First-principles data

## Ba8Nb7O24 [P3m1]
r2SCAN meta-GGA results
states at the Fermi level per eV per atom of its element (Ba 5d): 0.025
states at the Fermi level per eV per atom of its element (Nb 4d): 0.56
states at the Fermi level per eV per atom of its element (O 2p): 0.030

## rhombohedral Cs₄TlCe₃Se₈ [R3̄m]
r2SCAN+rVV10 results
nearest neighbours (Ce–Se): 2.94 Å
nearest neighbours (Tl–Se): 3.05 Å
nearest neighbours (Cs–Se): 3.54 Å

## trigonal NiRh₃Ga₂ [P3̄m1]
r2SCAN meta-GGA results
magnetisation: 0.27 T
spin polarisation at Fermi level: -54 %

## tetragonal CrNi₆Ga [P4/mmm]
r2SCAN meta-GGA results
nearest neighbours (Cr–Ni): 2.48 Å
nearest neighbours (Ni–Ni): 2.48 Å
nearest neighbours (Ni–Ga): 2.50 Å